{"formula": "tetragonal PbBi2O6", "sg": "P42/mnm", "xc": "HSE06 hybrid DFT", "computed band gap with SOC [eV]": 0.00, "measured": "PbBi2O6 (PbSb2O6 type, P-31m): band gap 1.92 eV"}
{"formula": "orthorhombic CuAu8Sn2", "sg": "Immm", "xc": "r2SCAN meta-GGA", "computed band gap with SOC [eV]": 0.00}